When the reaction Si-H* + RuCpEt(CO)2 → Si-Et* + RuH(C5H5)(CO)2 (RuCpEt(CO)2 = dicarbonyl(cyclopentadienyl)(ethyl)ruthenium) on Si(100)-(2×1), with one H on each dimer atom (1.18 nm² cell) is calculated with r²SCAN+rVV10, the d_TS(Si–C) of the bond formed in the reaction is 2.12 Å, the d_TS(Ru–H) of the bond formed in the reaction is 3.21 Å, the Si–H separation at the saddle point for the bond that breaks is 1.55 Å and the lower bound on the imaginary frequency of the transition state is 93 1/cm.